## KGaHfCl6 [P-31c]
r2SCAN+rVV10 results
ab-plane hole mass: 0.74 m_e
effective hole mass along the crystallographic c axis: 1.1 m_e

## MgSO3 [Pnma]
r2SCAN results
effective hole mass along the crystallographic c axis: 2.7 m_e
b-axis hole effective mass: 20 m_e

## MnAs2Se4 [C2/m]
r2SCAN+rVV10 results
b-axis hole effective mass: 0.68 m_e
hole effective mass at 9° from the normal to the bc plane: 0.91 m_e
hole band mass in a direction inclined at 9° to [001]: 8.4 m_e

## Li2PuSnBr8 [P-1]
r2SCAN+rVV10 results
hole band mass in a direction inclined at 6° to [001]: 0.84 m_e
hole mass mh at 11 degrees from [1−10]: 3.2 m_e
hole mass mh at 11 degrees from [110]: 11 m_e

## tetragonal Ac2ZnCrO6 [P4/mmm, No. 123]
r2SCAN+U results
ab-plane hole mass: 0.87 m_e
effective hole mass along the crystallographic c axis: 1.2 m_e

## monoclinic Na2UMoO6 [P21/c, No. 14]
r2SCAN+U results
b-axis hole effective mass: 0.73 m_e
effective hole mass along a direction 2° from the a axis: 0.88 m_e
mh* (2° from c*): 34 m_e

## monoclinic Rb2CaBe2Se4 [C2/m, No. 12]
r2SCAN+rVV10 results
b-axis hole effective mass: 0.31 m_e
hole effective mass at 14° from the normal to the bc plane: 6.9 m_e
hole band mass in a direction inclined at 14° to [001]: 15 m_e

## triclinic C10H18N8O14U [P-1, No. 2]
r2SCAN+rVV10 results
effective hole mass mh parallel to [111]: 9.6 m_e

## Cs2RbLaBr6 [P21/c]
r2SCAN+rVV10 results
b-axis hole effective mass: 9.6 m_e
mh* (∥ a): 21 m_e
hole effective mass perpendicular to the ab plane: 41 m_e

## RbRa2Fe2F9 [P1]
r2SCAN+U results
hole effective mass at 5° from the b axis: 40 m_e

## SrSb2B4O12 [C2/c]
r2SCAN results
b-axis hole effective mass: 4.3 m_e
hole effective mass perpendicular to the bc plane: 4.6 m_e
effective hole mass along the crystallographic c axis: 6.6 m_e

## triclinic C26H26F6N8O6Si [P-1, No. 2]
r2SCAN+rVV10 results
b-axis hole effective mass: 2.6 m_e
effective hole mass along a direction 5° from the a axis: 6.2 m_e

## Cd2O(OH)2 [P-3m1]
r2SCAN+rVV10 results
ab-plane hole mass: 1.6 m_e
effective hole mass along the crystallographic c axis: 9.6 m_e

## tetragonal Li2Ti2CoRhSi2 [P-4m2, No. 115]
r2SCAN results
ab-plane hole mass: 1.4 m_e
effective hole mass along the crystallographic c axis: 5.5 m_e

## tetragonal GdNpO4 [P4/mmm, No. 123]
r2SCAN results
ab-plane hole mass: 3.8 m_e
effective hole mass along the crystallographic c axis: 6.8 m_e

## monoclinic C6H15Cl3N3Sc [P21/m, No. 11]
r2SCAN+rVV10 results
effective hole mass along a direction 11° from the a axis: 3.1 m_e
b-axis hole effective mass: 7.9 m_e
mh* (11° from c*): 7.9 m_e

## triclinic PbOsF6 [P-1, No. 2]
r2SCAN results
hole mass mh at 10 degrees from [111]: 6.6 m_e
effective hole mass along a direction 7° from the a axis: 20 m_e

## orthorhombic K2Ta2O3F6 [Pnma, No. 62]
r2SCAN results
b-axis hole effective mass: 0.62 m_e

## orthorhombic ZnB4O7 [Cmcm, No. 63]
r2SCAN results
b-axis hole effective mass: 1.2 m_e
effective hole mass along the crystallographic c axis: 1.6 m_e
mh* (∥ a): 2.2 m_e

## trigonal CoAl2O4 [P3m1, No. 156]
r2SCAN+U results
ab-plane hole mass: 6.3 m_e

## orthorhombic BaLaCuTeSeS [Pnma, No. 62]
r2SCAN+rVV10 results
effective hole mass along the crystallographic c axis: 0.79 m_e
mh* (∥ a): 1.9 m_e
b-axis hole effective mass: 2.1 m_e

## monoclinic K2Li2IrO4 [C2/m, No. 12]
r2SCAN results
b-axis hole effective mass: 1.4 m_e
mh* (∥ a): 2.5 m_e
hole effective mass perpendicular to the ab plane: 28 m_e

## monoclinic SrCd2Br6 [C2/m, No. 12]
r2SCAN+rVV10 results
hole mass mh at 10 degrees from [10−1]: 1.1 m_e
b-axis hole effective mass: 3.5 m_e
hole mass mh at 13 degrees from [101]: 3.7 m_e

## orthorhombic CH3I [Pnma, No. 62]
r2SCAN+rVV10 results
effective hole mass along the crystallographic c axis: 1.9 m_e
mh* (∥ a): 2.2 m_e
b-axis hole effective mass: 2.3 m_e

## Zr(SeO3)2 [P-3m1]
r2SCAN+rVV10 results
ab-plane hole mass: 1.7 m_e
effective hole mass along the crystallographic c axis: 6.0 m_e

## C10H16Cu3N10Zn [P-1]
r2SCAN+rVV10 results
hole effective mass mh* at 17° from the b* axis: 16 m_e

## orthorhombic Cs2LiCl3 [Cmcm, No. 63]
r2SCAN+rVV10 results
effective hole mass along the crystallographic c axis: 1.5 m_e
mh* (∥ a): 6.7 m_e
b-axis hole effective mass: 27 m_e

## K8HBr3Cl4 [R-3m]
r2SCAN+rVV10 results
ab-plane hole mass: 16 m_e

## Sc2CF2 [P-3m1]
r2SCAN+rVV10 results
ab-plane hole mass: 1.3 m_e

## ordered inverse spinel Mg2SnO4 [P4122, No. 91]
r2SCAN results
ab-plane hole mass: 2.0 m_e
effective hole mass along the crystallographic c axis: 6.8 m_e

## triclinic K2MnSnCl6 [P-1, No. 2]
r2SCAN+U+rVV10 results
hole mass mh at 12 degrees from [110]: 0.87 m_e
effective hole mass along a direction 18° from the a axis: 1.7 m_e
mh* (2° from c*): 4.9 m_e

## Ba(BrO3)2·H2O [C2/c]
r2SCAN results
mh* (∥ a): 2.3 m_e
b-axis hole effective mass: 8.3 m_e